With r²SCAN, we obtain for the neutral P self-interstitial (P_i) in CdP2 (space group Pna2_1, No. 33) (24-atom simulation cell) a largest atomic shift in the host crystal of 0.875 Å.
Calculations on a neutral H interstitial (H_i) in NbO2 (space group I4_1/a, No. 88) (24-atom simulation cell) with PBEsol yield a largest atomic shift in the host crystal of 0.360 Å.